Calculated properties

When the Cl–F complex (Cl_C–F_i) in 4H-silicon carbide (C_h site, net magnetic moment 1 μB when the charge is +1 and 0 μB when it is 0) is calculated with HISS (remark: from an extrapolated curve; such barriers missed their lab check, and real ones can be far lower), the classical barrier to hole trapping by the defect in charge state 0, from configuration-coordinate curves is 2.46 eV.

We ran HISS on the B–vacancy pair (B_C–V_C) in carbon (space group Fd-3m, no. 227) (net spin moment: 0 μB for charge +1, 1 μB for charge 0) (remark: such barriers missed their lab check, and real ones can be far lower) and found that its classical barrier to hole trapping by the defect in charge state 0, from configuration-coordinate curves is 1.37 eV and its Marcus-theory energy barrier to hole capture, initial charge 0 is 1.13 eV.

We ran DFT-r2SCAN on the Ca–vacancy complex (Ca_Ga–V_O) in β-gallium oxide (space group C2/m, no. 12) (with the O site 3-coordinated by Ga (⟨d⟩ = 1.91 Å) and the Ga site 6-coordinated by O (⟨d⟩ = 2.00 Å), net spin moment 1 μ_B at q = 0, 0 μ_B at q = -1, q = -1 metastable) (remark: one charge is never the lowest (negative U); such barriers missed their lab check, and real ones can be far lower) and found that its classical e⁻ capture barrier (CCD curve crossing, q_initial = 0) is 0.04 eV and its nonradiative electron capture barrier in the Marcus approximation, charge state 0 before capture is 0.05 eV.

When a W-on-Al substitution in aluminum nitride (net spin moment: 1 μB for charge +2, 2 μB for charge +1) is calculated with DFT-r2SCAN (remark: from an extrapolated curve; such barriers missed their lab check, and real ones can be far lower), the classical barrier to hole trapping by the defect in charge state +1, from configuration-coordinate curves is 0.38 eV.

We ran HISS on the Ga–vacancy complex (Ga_In–V_In) in cubic indium oxide (6-fold O-coordinated In site (mean distance 2.19 Å) and 6-fold O-coordinated In site (mean distance 2.19 Å), total magnetic moment 0 μB for q = -1 and 1 μB for q = -2, metastable configuration for q = -1) (remark: a lower electronic state was found; one charge is never the lowest (negative U); one vibration describes it poorly; such barriers missed their lab check, and real ones can be far lower) and found that its classical e⁻ capture barrier (CCD curve crossing, q_initial = -1) is 1.01 eV.

When Ag on Zr's site in monoclinic ZrO2 (space group P21/c) (net spin 1 μB at charge 0 and 0 μB at charge -1) is calculated with DD-r2SCAN (remark: one charge is never the lowest (negative U); the same atoms are lower as another defect; the host also self-traps holes; from an extrapolated curve; such barriers missed their lab check, and real ones can be far lower), the classical barrier to hole trapping by the defect in charge state -1, from configuration-coordinate curves is 0.01 eV.

When Ge on Hf's site in HfSiO4 (space group I41/amd) (net spin 1 μB at charge -1 and 0 μB at charge -2) is calculated with DFT-r2SCAN (remark: one charge is never the lowest (negative U); such barriers missed their lab check, and real ones can be far lower), the classical e⁻ capture barrier (CCD curve crossing, q_initial = -1) is 0.34 eV, the nonradiative electron capture barrier in the Marcus approximation, charge state -1 before capture is 0.44 eV, the classical barrier to hole trapping by the defect in charge state -2, from configuration-coordinate curves is 1.38 eV and the Marcus-theory energy barrier to hole capture, initial charge -2 is 0.67 eV.

When Fe on Ga's site next to interstitial F in wurtzite GaN (space group P63mc) (net spin 4 μB at charge 0 and 5 μB at charge -1) is calculated with DFT-HSE06 (remark: the same atoms are lower as another defect; from an extrapolated curve; such barriers missed their lab check, and real ones can be far lower), the classical barrier to hole trapping by the defect in charge state -1, from configuration-coordinate curves is 0.06 eV.

When the Ag–vacancy complex (Ag_Zn–V_Zn) in zinc oxide (net spin moment: 0 μB for charge -1, 1 μB for charge -2) is calculated with DFT-r2SCAN (remark: such barriers missed their lab check, and real ones can be far lower), the classical e⁻ capture barrier (CCD curve crossing, q_initial = -1) is 0.01 eV, the nonradiative electron capture barrier in the Marcus approximation, charge state -1 before capture is 0.01 eV and the Marcus-theory energy barrier to hole capture, initial charge -2 is 0.06 eV.

We ran DD-r2SCAN on the Sn–Zn complex (Sn_Si–Zn_Si) in silicon (net spin moment: 0 μB for charge 0, 1 μB for charge -1) (remark: from an extrapolated curve; such barriers missed their lab check, and real ones can be far lower) and found that its classical e⁻ capture barrier (CCD curve crossing, q_initial = 0) is 1.07 eV.

We ran HISS on a vacancy of Ti in tetragonal SrTiO3 (space group I4/mcm) (net spin 0 μB at charge -2 and 1 μB at charge -3, in a metastable form at charge -2) (remark: one charge is never the lowest (negative U); one vibration describes it poorly; depends on the cell's size; may include a distortion of the host itself; such barriers missed their lab check, and real ones can be far lower) and found that its classical barrier to hole trapping by the defect in charge state -3, from configuration-coordinate curves is 0.38 eV.

When the Ca–vacancy complex (Ca_Hf–V_O) in monoclinic hafnium oxide (space group P2_1/c, no. 14) (3-coordinate O site, mean O–Hf bond length 2.08 Å, spin-only moments 0 μB (charge 0) and 1 μB (charge -1), charge -1 in a higher-lying local minimum) is calculated with DD-r2SCAN (remark: from an extrapolated curve; such barriers missed their lab check, and real ones can be far lower), the classical e⁻ capture barrier (CCD curve crossing, q_initial = 0) is 0.03 eV.

We ran DFT-HSE06 on the Al–O complex (Al_Ga–O_i) in IGZO (space group P2/m, no. 10) (cation-ordered structure, total magnetic moment 1 μB for q = +1 and 0 μB for q = 0) (remark: such barriers missed their lab check, and real ones can be far lower) and found that its classical e⁻ capture barrier (CCD curve crossing, q_initial = +1) is 0.09 eV.

When N on O's site in anatase TiO2 (space group I41/amd) (net spin 0 μB at charge +7 and 1 μB at charge +6) is calculated with DFT-HSE06 (remark: it has rearranged away from the named sites; the same atoms are lower as another defect; one charge is never the lowest (negative U); an unsure charge correction; one vibration describes it poorly; the host also self-traps holes; such barriers missed their lab check, and real ones can be far lower), the classical barrier to hole trapping by the defect in charge state +6, from configuration-coordinate curves is 0.00 eV.

When a Ta-on-Ga substitution in gallium arsenide (net spin moment: 1 μB for charge +1, 2 μB for charge 0) is calculated with DFT-r2SCAN (remark: such barriers missed their lab check, and real ones can be far lower), the classical e⁻ capture barrier (CCD curve crossing, q_initial = +1) is 0.76 eV, the nonradiative electron capture barrier in the Marcus approximation, charge state +1 before capture is 0.76 eV and the Marcus-theory energy barrier to hole capture, initial charge 0 is 0.24 eV.

When the Y–vacancy complex (Y_Al–V_O) in α-alumina (space group R-3c, no. 167) (net spin moment: 1 μB for charge +3, 0 μB for charge +2) is calculated with HISS (remark: such barriers missed their lab check, and real ones can be far lower), the classical barrier to hole trapping by the defect in charge state +2, from configuration-coordinate curves is 0.11 eV and the Marcus-theory energy barrier to hole capture, initial charge +2 is 0.12 eV.